Pt₄AgTiCu₄ [Pmmm], at 5 GPa; DFT-r2SCAN; lattice constant a: 2.797 Å; lattice constant b: 3.540 Å; lattice constant c: 13.80 Å; density: 14.47 g/cm³; mean distance to the nearest neighbour: 2.633 Å; shortest distance from Pt to its first shell of neighbours: 2.612 Å